First-principles data

WOBr₂I₂ [P1̄] (P1̄ site ordering, fraction of unlike pairs = 71%) was studied in rev-vdW-DF2 (remark: doubtful: the gap is so narrow that the bands may be inverted), where its hole conductivity effective mass (directional harmonic mean) equals 0.339 mₑ.
When MoSe2 (2H, P63/mmc) is measured, the density is 6.98 g/cm³. MoSe₂ [R3̄m] was studied in r2SCAN+rVV10, where its mass per unit volume equals 6.878 g/cc, its average nearest-neighbor distance ⟨dNN⟩ equals 2.547 angstrom, its lattice parameter a equals 3.299 angstrom, its cell length c equals 39.03 angstrom and its average of the 6 shortest interatomic distances from the Mo site equals 2.548 angstrom.